Calculated properties

- monoclinic Ca2TiReO6 (No. 14): r2SCAN meta-GGA site magnetic moment (max.) 1.17 μ_B, energy advantage of parallel spin alignment over the best alternative arrangement -342.6 meV per magnetic atom
- monoclinic K2CuF4 (No. 14): r2SCAN meta-GGA (remark: the magnetic order is undecided) site magnetic moment (max.) 0.75 μ_B, volume magnetization μ0M 0.10 T, energy advantage of parallel spin alignment over the best alternative arrangement 0.0 meV per magnetic atom
- monoclinic K2FeO3 (No. 15): r2SCAN+U site magnetic moment (max.) 3.12 μ_B, volume magnetization μ0M 0.00 T, energy advantage of parallel spin alignment over the best alternative arrangement -62 meV per magnetic atom
- monoclinic Ni4SiSe2 (No. 11): r2SCAN+rVV10 (remark: the magnetic order is undecided) site magnetic moment (max.) 0.68 μ_B, volume magnetization μ0M 0.01 T, magnitude of the spin polarisation of the Fermi-level density of states 6 %
- rhombohedral Li8IrO6 (No. 148): r2SCAN meta-GGA site magnetic moment (max.) 0.50 μ_B, volume magnetization μ0M 0.00 T, energy advantage of parallel spin alignment over the best alternative arrangement -1 meV per magnetic atom
- rhombohedral AuCrO2 (No. 166): r2SCAN meta-GGA site magnetic moment (max.) 2.45 μ_B, volume magnetization μ0M 0.00 T, energy advantage of parallel spin alignment over the best alternative arrangement -6 meV per magnetic atom
- hexagonal Li2Fe3Ni9BP6 (No. 174): r2SCAN meta-GGA site magnetic moment (max.) 2.63 μ_B, volume magnetization μ0M 0.38 T, magnitude of the spin polarisation of the Fermi-level density of states 7 %, energy advantage of parallel spin alignment over the best alternative arrangement 5 meV per magnetic atom
- Mn3Co4Sn (P4/mmm): DFT (PBE) site magnetic moment (max.) 3.15 μ_B, volume magnetization μ0M 1.52 T, magnitude of the spin polarisation of the Fermi-level density of states 97 %, energy advantage of parallel spin alignment over the best alternative arrangement 96 meV per magnetic atom
- Mn3GeN4 (I-42m): r2SCAN meta-GGA site magnetic moment (max.) 3.53 μ_B, volume magnetization μ0M 0.38 T, magnitude of the spin polarisation of the Fermi-level density of states 100 %, energy advantage of parallel spin alignment over the best alternative arrangement -192 meV per magnetic atom
- tetragonal CoHfN (No. 129): r2SCAN meta-GGA site magnetic moment (max.) 1.84 μ_B, volume magnetization μ0M 0.56 T, magnitude of the spin polarisation of the Fermi-level density of states 49 %, energy advantage of parallel spin alignment over the best alternative arrangement -0.1 meV per magnetic atom
- monoclinic NaGaIrO5 (No. 15): r2SCAN+rVV10 site magnetic moment (max.) 1.00 μ_B, volume magnetization μ0M 0.00 T, energy advantage of parallel spin alignment over the best alternative arrangement -101 meV per magnetic atom
- trigonal BaIr2O6 (No. 162): r2SCAN meta-GGA site magnetic moment (max.) 0.40 μ_B, volume magnetization μ0M 0.00 T, magnitude of the spin polarisation of the Fermi-level density of states 0.0 %, energy advantage of parallel spin alignment over the best alternative arrangement -12.5 meV per magnetic atom
- tetragonal Cs2AgAuCl6 (No. 123): HSEsol site magnetic moment (max.) 0.20 μ_B, volume magnetization μ0M 0.00 T
- monoclinic Ca2FeO4 (No. 14): r2SCAN+U site magnetic moment (max.) 3.28 μ_B, volume magnetization μ0M 0.00 T, energy advantage of parallel spin alignment over the best alternative arrangement -34 meV per magnetic atom
- triclinic MgCoB2O5 (No. 2): r2SCAN+U site magnetic moment (max.) 2.58 μ_B, volume magnetization μ0M 0.00 T, energy advantage of parallel spin alignment over the best alternative arrangement -1 meV per magnetic atom
- orthorhombic Rb2MnTe2 (No. 72): r2SCAN+rVV10 site magnetic moment (max.) 4.31 μ_B, volume magnetization μ0M 0.00 T, energy advantage of parallel spin alignment over the best alternative arrangement -111 meV per magnetic atom